Computed values

Crystal; Symmetry; Case; Theory; Remark; Result
LaCl3(10-10); -; ligand transfer Cl* + Hhfac → hfac* + HCl, which hands hfac to a top La atom (originally bonded to 8 Cl), 1.96 nm² cell; r2SCAN+rVV10; -; length of the new O-La bond in the product 2.35 Å
MgO (magnesium oxide); Fm-3m; Hg substitutional on Mg (HgMg), spin magnetic moments of 2 and 1 μB in charge states +2 and +1, respectively; DD-r2SCAN; -; "mass-weighted displacement ΔQ between the charge states (+2/+1) 1.30 amu^½ Å; largest displacement of an atom between the charge states (+2/+1) 0.16 Å"
gas-phase dissociative ionization e⁻ + TiF2(NMe2) → TiF2 + NMe2⁺ (rearranged) + 2 e⁻; -; -; CCSD(T)//ωB97X-D3(BJ); not checked against measurements; thermochemical threshold energy at 0 K 9.65 eV
hexagonal gallium nitride; -; Al substitutional on Ga next to an interstitial Be atom (Al_Ga–Be_i), charge +2, atom: Be with 3 N at 1.67 to 1.68 Å, 1 Al at 2.24 Å and 5 Ga at 2.26 to 2.59 Å, part of the defect; r2SCAN ΔSCF; "such values missed their lab check, which had only other elements; functionals differ on Be's initial-state shifts"; "initial-state part of the Be 1s shift (relative to Be on Ga's site at charge -1) 2.72 eV; final-state (screening) part of the Be 1s shift (relative to Be on Ga's site at charge -1) -0.02 eV"
β-gallium oxide; -; S substitutional on O (SO), 3-fold Ga-coordinated O site, mean distance 1.91 Å, total magnetic moment 1 μB for q = +1 and 0 μB for q = 0; HSE06 hybrid DFT; "one charge is never the lowest (negative U); such values missed their lab check"; "relaxation energy (charge +1, from the geometry of charge 0) 0.89 eV; Huang Rhys factor (charge +1, from the geometry of charge 0) 24; effective phonon energy (charge +1, along the +1/0 configuration coordinate) 29 meV; relaxation energy (charge 0, from the geometry of charge +1) 1.18 eV; Huang Rhys factor (charge 0, from the geometry of charge +1) 29; effective phonon energy (charge 0, along the +1/0 configuration coordinate) 35 meV"
wurtzite zinc oxide; -; Na substitutional on Zn next to a vacant O site (NaZn–VO), spin magnetic moments of 1 and 0 μB in charge states 0 and -1, respectively; DD-r2SCAN + one-dimensional multiphonon theory with HSE06 coupling; "one charge is never the lowest (negative U); from an extrapolated curve; other routes probably dominate; such values missed their lab check badly, and real capture can be far faster"; direct multiphonon capture cross-section at 300 K (hole capture at charge -1) 1.9e-20 cm²
CaSi2 (calcium disilicide); R-3m; interstitial N atom next to a vacant Ca site (N_i–Va_Ca), in a hole beside the vacant site; LAK + defect scattering theory; "not checked against measurements; less reliable, as a host atom has left its site; probably only metastable against splitting into two defects"; residual resistivity in the dilute limit (averaged over directions) 83.7 μΩ cm per at.%
amorphous oxide with a metal composition of In:Ga:Zn = 3:1:1; -; "O atom (bonded to 2 In and 1 Zn; 3.88 Å from the defect) at an O vacancy (charge +2; the missing O was bonded to 3 In and 1 Zn; nearest metals In at 2.2 Å, In at 2.4 Å, Zn at 2.7 Å, In at 2.7 Å and Zn at 2.9 Å)"; HSE06 on r2SCAN geometries; "such values missed their lab check; a learned potential made the glass"; quadrupole coupling C_Q of ¹⁷O 6.29 MHz
Cl-terminated Si(100)-(2×1) (one Cl per dimer atom); -; one impact of a neutral 50 eV Ar atom, incident at 55° from the normal, on a line that passes 0.91 Å from Cl 1.9 Å above the top and 1.65 Å from Si 1.2 Å below the top, slab at 0 K; r2SCAN molecular dynamics; "not checked against measurements; one trajectory, not a mean"; "kinetic energy of the reflected Ar 3.04 eV; share of its energy that the reflected Ar keeps 6.1 %; kinetic energy of the Cl ejected from the front 6.05 eV; exit angle of the Cl ejected from the front (from the normal) 49 degrees; exit angle of the reflected Ar (from the normal) 44 degrees; scattering angle of the reflected Ar (from its incident direction) 82 degrees"
a-Ga-Zn-O (cation ratio Ga:Zn = 1:5); -; "Zn atom (bonded to 5 O; 3.14 Å from the defect) at an O vacancy holding one H (charge +1; as H on metal; the missing O was bonded to 4 Zn; nearest metals Zn at 1.9 Å, Zn at 2.0 Å, Zn at 2.0 Å, Zn at 2.4 Å and Zn at 3.1 Å)"; HSE06 on r2SCAN geometries; "such values missed their lab check; a learned potential made the glass"; quadrupole coupling C_Q of ⁶⁷Zn -18.1 MHz
reaction Ni(acac)2(g) + 3/2 HCHO(g) → Ni(s) + 3 C2H2(g) + 11/2 CO(g) + 11/2 H2(g); -; acac: acetylacetonate; ωB97M-V with measured sublimation enthalpies; this method missed its lab check; reaction enthalpy at 298 K 10.54 eV
the reactant complex of the gas-phase protolysis Sc(NH2)Br2 + NH3 → Sc(NH2)2Br + HBr; -; singlet; PBE0-D3(BJ)//ωB97X-D3(BJ); not checked against measurements; enthalpy at 298 K relative to the separated reactants -135.9 kJ/mol
Ta-doped ZnO (P63mc, 1.39% of Zn sites substituted, 5.9×10²⁰ cm⁻³); -; non-SOC calculation, ordered array of charge-neutral dopants, undoped r2SCAN cell parameters, dopant point group 3m; TASK on r2SCAN geometries; "not checked against measurements; another form is close in energy, and other methods may prefer it"; "shift on doping of the lowest level into which the valence band edge splits -0.311 eV; spectral weight of the lowest level into which the valence band edge splits 15 %; shift on doping of the second-lowest level into which the valence band edge splits 0.044 eV; spectral weight of the second-lowest level into which the valence band edge splits 73 %"
Mo-doped MgZnO2 (Pmc2₁) with 3.12% of the Mg sites replaced by Mo (6.6×10²⁰ cm⁻³); -; ordered alloy, periodic array of neutral dopants, at the undoped r2SCAN lattice, site symmetry 1; r2SCAN meta-GGA; "not checked against measurements; another form is close in energy, and other methods may prefer it"; "mean nearest-neighbor distance of Mo 2.051 Å; shortest nearest-neighbor distance of Mo 1.993 Å; longest nearest-neighbor distance of Mo 2.093 Å; displacement of Mo from the lattice site 0.39 Å; magnetic moment per dopant 3 μB; mean nearest-neighbor distance of the replaced atom in the undoped host 1.964 Å"
aqueous-phase rupture of the Sn–O linkage by HCl in a tin-oxo photoresist modeled as the cluster Sn(CH3)(OH)2-OSn(OH)2CH3; -; 3 additional explicit water molecules, 1 M preassociated etchant, incoming ligand binds to the metal first; PBE0-D3(BJ)/SMD//B3LYP-D4; "this method missed its lab check; includes the metal's uptake of water; the metal may hold too few waters; forms with a further bridge, which can be much lower, were left out"; Gibbs energy of the first transition state relative to the separated reactants (Sn-Cl forms, 25 °C) -22.9 kJ/mol
pristine (111) facet of Ag; -; ordered monolayer of the alcohol C10H5F17O (R-OH → RO* + ½ H2, R = 1H,1H,2H,2H-perfluorodecyl), packing density 2.32 molecules/nm², 1 per supercell; rev-vdW-DF2; not checked against measurements; "reaction energy per molecule (from the uncoated surface and the gas, negative if favourable) -0.41 eV; reaction energy per area (from the uncoated surface and the gas, negative if favourable) -0.9 eV/nm²; work function of the uncoated surface 4.77 eV"